Calculated properties

Ru3Ni2 (P4/mmm); SevenNet-0 (machine-learned potential); energy of formation 0.13 eV per atom
Ca2MgHgN2I2 (Cmm2); PBEsol+D3; energy of formation -0.94 eV per atom
Sc4In3YN8 (Pm); DFT (PBEsol); energy of formation -1.19 eV per atom
La2SbF2Cl (P4mm); DFT (PBE); energy of formation -2.68 eV per atom
SnGe4Si (P3m1); DFT (PBE) (remark: doubtful: it includes the strain energy of another functional's geometry); energy of formation 0.07 eV per atom
TiNbN2 (Imma); DFT (PBE); energy of formation -1.34 eV per atom
SnGe2N4 (R3m); DFT (PBE); energy of formation 0.19 eV per atom
FeCoPtPd (Pmmm); DFT (PBEsol); energy of formation -0.09 eV per atom